Simulation summary

Calculations on diffusion of the pair of substitutional Zr and a vacancy on Si sites along the (114)[1-10] symmetric tilt grain boundary in C11b WSi2 with DFT (PBEsol) (remark: not checked against measurements; may be too low, as the bulk's cell is small) yield a migration barrier in the easiest direction minus the bulk's, plus the segregation energy of -2.47 eV.